| compound | space group | functional | result |
|---|---|---|---|
| Ca2NbPt3Ge4 | #115 | r2SCAN meta-GGA | CIE L* 79; redness (a*) -3; CIELAB b* (+ yellow, − blue) 5; chroma in the CIE L*a*b* colour space 6 |
| ScMgIr2Ga2 | #164 | r2SCAN meta-GGA | free-carrier plasma energy without interband screening 4.48 eV; minimum unscreened ħω_p over polarizations 3.39 eV; lowest volume plasmon energy E_p 18.19 eV; quasi-static Q_LSPR (−ε_1/ε_2) at 633 nm 0.17; solar absorptance of an opaque sample 42 %; visible light transmittance of a 10 nm film 24 % |